harmonic transition-state theory on r2SCAN+rVV10//rev-vdW-DF2 run on Ta(NH3)Cl2(ads) → Ta(NH2)Cl2(ads) + H(ads) on ε-TaN(10-11) (N termination) (remark: the same calculation in rev-vdW-DF2 missed its lab check on barriers) finished: decadic logarithm of the forward rate coefficient in s⁻¹ at 200 °C = 6.7, decadic logarithm of the forward rate coefficient in s⁻¹ at 300 °C = 7.7, decadic logarithm of the forward rate coefficient in s⁻¹ at 400 °C = 8.4, log10(k_rev/s⁻¹) at 300 °C, per site at unit coverages = -5.5